Task: estimate the r²SCAN result for the (110) surface of ZrCuGa [F-43m] (12.5 Å film).
Answer: electron work function 3.95 eV

Task: estimate the HSE result for a SnTi$_4$C$_2$Se(11$\bar{2}$0) slab [P$\bar{6}$m2, hexagonal] (8.0 Å thick layer).
Answer: electron work function 3.86 eV

Task: estimate the r²SCAN result for the (110) surface of Nb3W4Mo [P4mm] (6.7 Å film).
Answer: electron work function 4.69 eV

Q: What does r²SCAN give for a thin film exposing the (010) face of AgPtY (ca. 14 Å thick, in the ordered crystal's own setting, outermost Y sites occupied by Nd) (remark: doubtful: the cell isn't fully relaxed)?
A: The electron work function is 2.04 eV.